TiRh₂Al₃ (#123), (110) surface, 6.2 Å thick film by r2SCAN → surface energy 2.0 J/m²
Mn7P4 (P-6m2) by PBEsol → average DOS within approximately ±0.4 eV of the Fermi level 0.825 states/eV per atom, spin polarisation in the vicinity of the Fermi level 1.28 %, largest atomic spin magnetic moment 3.456 μ_B
bcc vanadium, substitutional scandium, 1 in every 32 substituted by PBEsol → substitutional energy 1.4 eV
Na₄MoN₂S₂ (#2) by r2SCAN (remark: doubtful) → electron band mass 2.45 m_0
ordered Mg₂Hf₀.₇₅Zr₀.₂₅Pb (#139) by HSE06 → formation energy per atom -0.1 eV per atom
D03 triiron silicide, chromium atom occupying a silicon lattice site, 1 in every 8 substituted by rev-vdW-DF2 (remark: doubtful: it includes the strain energy of another functional's geometry) → substitutional energy 1.6 eV
MnVSe₃ (#6), neutral vacant manganese site, 30 atoms/cell by HSE06 (remark: doubtful: the cells may be in different spin or electronic states, so their differences needn't come from the stated change) → cell spin magnetic moment 3.213 μ_B
ordered Al₀.₇₅Ga₀.₂₅P₀.₇₅Sb₀.₂₅ (#38) by HSE06 → V/N 22 Å³/atom
In₃Se₂ (#43), (100) surface, 6.1 Å thick film by HSEsol → calculated VBM–CBM gap 0.0 eV
alpha-strontium cyanamide, selenium atom occupying a nitrogen lattice site (site 1 of 2), 1 in every 16 substituted by WC → cell spin magnetic moment 1 μ_B, largest atomic spin magnetic moment 0.398 μ_B
VCoAs (#62) by MS0 → average DOS within approximately ±0.4 eV of the Fermi level 0.419 states/eV per atom, spin polarisation in the vicinity of the Fermi level 7.05 %, largest atomic spin magnetic moment 1.314 μ_B
HfZrTaSi₆ (#3), neutral hafnium-on-tantalum antisite defect, 36 atoms/cell by TASK → average DOS within approximately ±0.4 eV of the Fermi level 0.258 states/eV per atom
Sc₃ZrGe₂C₂ (#156), magnesium atom occupying a scandium lattice site (site 1 of 3), 1 in every 12 substituted by PET-OMAD-S (machine-learned potential) → substitutional energy 1.8 eV
SrLaO₄ (#8), (010) surface, 8.1 Å thick film by HISS (remark: doubtful) → E_vac − E_CBM 5.1 eV
ordered Mg₀.₅Cd₀.₅In₂O₄ (#160), neutral magnesium-on-indium antisite defect (6-fold site), 28 atoms per supercell, pure elements as reference by PBEsol → defect formation enthalpy ΔHf -0.6 eV
Mo4As3P (Pm) by r2SCAN → transverse acoustic velocity vT in polycrystalline form 3.368 km/s, Debye temperature from elastic constants 444.9 K
HfVMo₁₄ (#65) by PBEsol → average DOS within approximately ±0.4 eV of the Fermi level 0.569 states/eV per atom
PbO2 (Pnnm) by SCAN+rVV10 (remark: doubtful: it includes the strain energy of another functional's geometry) → formation energy per atom -1.0 eV per atom; vs experimental value: PbO2 (tetragonal, P42/mnm): formation enthalpy = -277.4 kJ/mol (298 K)
Co₄Ga₃Ge (#123), nickel atom occupying a cobalt lattice site (8-fold site), 1 in every 16 substituted by PBEsol → unit cell dimension a 2.850 Å, lattice constant c 11.44 Å, average of the 8 shortest interatomic distances from the doping site 2.478 Å, volumetric strain based on volume per atom 0.288 %
RhPt₂Zn₄ (#139) by LDA → average DOS within approximately ±0.4 eV of the Fermi level 0.297 states/eV per atom
Sb₄AsTe₇ (#164), chlorine atom occupying a tellurium lattice site (site 4 of 4), 14.3% Cl doping by r2SCAN → average DOS within approximately ±0.4 eV of the Fermi level 0.348 states/eV per atom
Sc3Zr (P-6m2), (11-20) surface, 9.8 Å film by rev-vdW-DF2 (remark: doubtful: it includes the strain energy of another functional's geometry) → surface energy 1.5 J/m²
ordered K₀.₅Na₀.₅C (#62), strontium atom occupying a potassium lattice site, 1 in every 8 substituted by PET-OMat-S (machine-learned potential) → substitutional energy -0.7 eV
CsHF (#12), neutral vacant fluorine site, 24 atoms/cell by r2SCAN → cell spin magnetic moment 1 μ_B, largest atomic spin magnetic moment 0.027 μ_B